With HSE06 on r²SCAN geometries, we obtain for an In atom (bonded to 6 O; to 5 O without the defect; 2.68 Å from the defect) at interstitial H (charge -1; as a hydroxyl; nearest metals Zn at 2.5 Å, In at 2.6 Å, In at 2.7 Å, In at 3.4 Å and In at 3.6 Å) in amorphous indium gallium zinc oxide with an atomic ratio of In:Ga:Zn = 10:1:1 (remark: such values missed their lab check, which had only other elements; a learned potential made the glass; it may ionize in a larger cell; metals trap two of the electrons, and in HSE06 such forms are almost never as stable as charge +1; includes a lasting rearrangement of the glass) a ¹¹⁵In nuclear quadrupole coupling constant (C_Q) of -311 MHz.